DFT results

At the DD-PBE0 on HSE06 geometries level, a pair made of a Si atom occupying a Hf lattice site and the H interstitial in HfO2 [Pca2_1, no. 29] (charge 0, spin 1/2, about C1 symmetry, nucleus: Hf with 7 O at 2.09 to 2.28 Å, 3.29 Å from the atom with the most spin) (remark: this charge is never the stable one; the electron may be partly the host's own; the isotropic part lacks core polarization) shows a ¹⁷⁷Hf isotropic hyperfine parameter a_iso of 7.34 MHz and a ¹⁷⁷Hf anisotropic hyperfine parameter b (A∥ = a + 2b) of 0.64 MHz.